Simulation summary

Q: What does r2SCAN give for a-Al2O3–Ta2O5–TeO2 (7.9 mol% Al2O3, 5.1 mol% Ta2O5, 87 mol% TeO2) (remark: a learned potential made the glass)?
A: The total dielectric constant (electronic + ionic) is 18.117.

Task: estimate the r²SCAN with HSE06's shift result for amorphous Si60Al29Zn11 oxide (remark: a learned potential made the glass).
Answer: calculated optical band gap Eg from the Tauc plot 5.437 eV and optical constant n at 633 nm 1.553

Task: estimate the r²SCAN+rVV10 result for amorphous Hf87Ta13 oxide (remark: a learned potential made the glass; this method failed its lab check; its conductivities tend to be low).
Answer: Allen-Feldman thermal conductivity at 300 K 0.826 W m⁻¹ K⁻¹ and thermal diffusivity at 300 K 0.328 mm²/s

Task: estimate the r²SCAN+rVV10 result for a-La2O3–HfO2–Al2O3 (30.1 mol% La2O3, 49.6 mol% HfO2, 20.3 mol% Al2O3) (remark: a learned potential made the glass).
Answer: mass density (ρ) 6.657 g cm⁻³, Young's modulus 115.313 GPa, mean cation coordination number 6.095, average bond length 2.234 Å and energy of formation -3.633 eV/atom

Task: estimate the r²SCAN+rVV10 result for a-SiO2–Al2O3 (74.2 mol% SiO2, 25.8 mol% Al2O3) (remark: a learned potential made the glass).
Answer: harmonic heat capacity at 500 K 0.986 J/g·K and harmonic heat capacity at 600 K 1.05 J/g·K

Task: estimate the r²SCAN+rVV10 result for a-Ga2O3–SiO2–In2O3–ZnO (46.6 mol% Ga2O3, 36.6 mol% SiO2, 6.1 mol% In2O3, 10.7 mol% ZnO) (remark: a learned potential made the glass; this method failed its lab check; its conductivities tend to be low).
Answer: κAF(600 K) 0.797 W m⁻¹ K⁻¹

Q: What does r2SCAN give for a-Ge40As25S35 (at.%) (remark: a learned potential made the glass)?
A: The total dielectric constant (electronic + ionic) is 16.915.

Q: What does r²SCAN+rVV10 give for a-Ge29As41Te30 (at.%) (remark: a learned potential made the glass)?
A: The harmonic heat capacity at 100 K is 0.199 J/g·K, the harmonic heat capacity at 150 K is 0.235 J/g·K, the harmonic heat capacity at 200 K is 0.251 J/g·K, the harmonic heat capacity at 250 K is 0.260 J/g·K, the harmonic heat capacity at 300 K is 0.265 J/g·K and the harmonic heat capacity at 400 K is 0.270 J/g·K.

Task: estimate the r²SCAN+rVV10 result for amorphous Al38Y32Si30 oxynitride with 13% N (remark: a learned potential made the glass).
Answer: harmonic heat capacity at 500 K 0.744 J/g·K and harmonic heat capacity at 600 K 0.782 J/g·K

Task: estimate the r²SCAN+rVV10 result for a-H31Si69 (density 1.891 g/cm³) (remark: a learned potential made the glass).
Answer: harmonic heat capacity at 100 K 0.327 J/g·K, harmonic heat capacity at 150 K 0.508 J/g·K, harmonic heat capacity at 200 K 0.656 J/g·K, harmonic heat capacity at 250 K 0.767 J/g·K, harmonic heat capacity at 300 K 0.849 J/g·K and harmonic heat capacity at 400 K 0.956 J/g·K

Task: estimate the r²SCAN+rVV10 result for a-In2O3–Al2O3 (61 mol% In2O3, 39 mol% Al2O3) (remark: a learned potential made the glass).
Answer: mass density (ρ) 5.58 g cm⁻³

Q: What does r2SCAN give for amorphous Ti70B30 (remark: a learned potential made the glass; this method failed its lab check)?
A: The total thermal conductivity κ_tot at 600 K is 7.89 W m⁻¹ K⁻¹.